At the r²SCAN+rVV10 level, a surface Ti atom (bonded to 9 Ti, and to O of the adsorbate; level with the adsorbate-free surface's top heavy atom; one of 2 alike) beside the adsorbed product of the step H2O → OH* + H* (H2O dissociates at a bond to H) on bare Ti(0001) surface (at a coverage of 0.84/nm²) (remark: the product may have lower forms) shows a shortest Ti–Ti bond of 2.78 Å, a longest Ti-Ti bond distance of 2.98 Å and a r(Ti_surf–O_ads) of 2.09 Å.